Computed values

compound	space group	method	remark	Rb2CdFCl3–K2CdFCl3 mixing energy (Immm endmembers as reference) [meV atom⁻¹]
KRbCdFCl3	#44	HSE06	doubtful: the cell and its end members may not have kept one structure	0.789